DFT results

Calculations on HfS₈Zr₃ (P-43m, No. 215) with PBE yield a CBM effective mass of 0.37 m_e.
With revPBE, we obtain for a free-standing 2D crystal of Br₂Co an E_vac − E_VBM of 5.68 eV.